Calculated properties

Task: estimate the LAK on r2SCAN geometries result for an O atom (neighbours Ga at 1.90 Å (which has 4 O), In at 2.10 Å (5 O), In at 2.22 Å (5 O), In at 2.32 Å (6 O); 2.71 Å from the defect) at an O vacancy holding one H (charge +1; as H on metal; the missing O was bonded to 3 In; nearest metals In at 2.1 Å, In at 2.3 Å, In at 2.4 Å, In at 2.9 Å and Zn at 3.2 Å) in amorphous indium gallium zinc oxide with an atomic ratio of In:Ga:Zn = 10:1:1 (remark: such values missed their lab check; a learned potential made the glass).
Answer: ¹⁷O NMR quadrupolar coupling parameter C_Q 3.17 MHz and electric-field-gradient (EFG) asymmetry η 0.14

Task: estimate the transition-state theory on optB88-vdW//r2SCAN+rVV10 result for the reaction O-H* + MoO2Cl2 → O-MoO2Cl* + HCl at a full inhibitor layer of methanesulfonic acid (bound by MeSO3H + OH* → CH3SO3* + H2O; 3.6 per nm²) on amorphous Al2O3 with 7.2 OH per 100 Å² of surface (10 Pa gas pressure, 1.11 nm² cell) (remark: not checked against measurements; one patch of a glass that a learned potential made; the slab has a lower form; with estimated vibrations).
Answer: log₁₀ of the net reaction rate per surface site (s⁻¹) at 250 °C, side reactions ignored -10.7, log₁₀ of the net reaction rate per surface site (s⁻¹) at 400 °C, side reactions ignored -8.4 and log₁₀ of the net reaction rate per surface site (s⁻¹) at 550 °C, side reactions ignored -6.9